m-hafnium(IV) oxide, P_Hf defect, charge +1, atom: O with 1 P at 1.54 Å and 2 Hf at 2.59 to 2.71 Å, 1.5 Å from the defect
functional: r2SCAN meta-GGA
Bader charge of O (ground state): -1.49 e
change in the Bader charge of O (from the perfect crystal): -0.14 e

α-cristobalite SiO2(101) slab with single (Q3) silanols at a coverage of 4.9 nm⁻², O atom (in a molecule with no bond to the surface; bonded to C and Si; accepting an H bond from O) of intact adsorbed (3-aminopropyl)triethoxysilane, θ = 0.61 nm⁻²
functional: r2SCAN on r2SCAN+rVV10 geometries
Bader charge of O (ground state): -1.38 e
Bader charge of O (with the core hole, counting its charge): -0.79 e
adsorbate's gain of Bader electrons with the core hole (which overstates the charge transfer): 0.07

bare alpha-Al2O3 (1-102), surface O atom (bonded to 4 Al; 2.1 Å below the surface's top heavy atom; one of 10 alike)
functional: r2SCAN on r2SCAN+rVV10 geometries
Bader charge of O (ground state): -1.68 e
Bader charge of O (with the core hole, counting its charge): -0.97 e

bare a-InGaZnO4, surface O atom (bonded to 3 Zn, and to Al of the adsorbate; 1.6 Å below the adsorbate-free surface's top heavy atom) beside intact adsorbed AlEt3, θ = 0.86 nm⁻²
functional: r2SCAN on r2SCAN+rVV10 geometries
remark: one small patch, and a learned potential made the glass; at best metastable, as a reacted form is lower
Bader charge of O (ground state): -1.41 e
Bader charge of O (with the core hole, counting its charge): -0.87 e